Computed values

Q: What does r2SCAN give for Ga9Ir2Np3 (No. 71)?
A: The V/N is 18 Å³/atom.

Q: What does PBE give for Eu2Pt (Pa-3)?
A: The formation energy from the elements is -0.7 eV per atom.

Q: What does r2SCAN give for AlCaNi3Zn (No. 10)?
A: The V/N is 15 Å³/atom.

Q: What does PBE give for GdPd2Si (No. 62)?
A: The total magnetic moment per atom is 1.8 μ_B/atom.

Q: What does r²SCAN+rVV10 give for BrEu2F2I (No. 129)?
A: The ρ_calc is 6.49 g/cm³, the energy relative to competing phases is 0 meV atom⁻¹ and the atomization energy per atom is 4.78 eV per atom.

Q: What does r2SCAN give for F6MoNi (No. 225)?
A: The largest atom-resolved magnetic moment is 1.73 μ_B, the μ_0M_s is 0.38 T and the energy of the lowest non-ferromagnetic order relative to the ferromagnetic state is 7 meV per magnetic atom.

Q: What does r2SCAN give for RuSn4Ti (No. 180)?
A: The total magnetic moment per atom is 0.0 μ_B/atom.

Task: estimate the r²SCAN+U result for LaNdFe2O6 (Pmc21).
Answer: formation energy from the elements -2.8 eV per atom

Task: estimate the r²SCAN+rVV10 result for H4Si (No. 14).
Answer: V/N 12 Å³/atom

Task: estimate the DD-r²SCANH result for BeV2SiO8 (C2).
Answer: DD-r2SCANH minimum direct gap minus fundamental gap 0.07 eV

Task: estimate the r2SCAN result for Li3Sb2Sc (No. 164).
Answer: V/N 20 Å³/atom

Q: What does r2SCAN give for CoHO2 (No. 31) (no spin)?
A: The ρ_calc is 5.60 g/cm³ and the atomization energy per atom is 4.42 eV per atom.
Experiment gives CoHO2 (heterogenite, R-3m) a density of 4.931 g/cm³ (calculated from X-ray cell).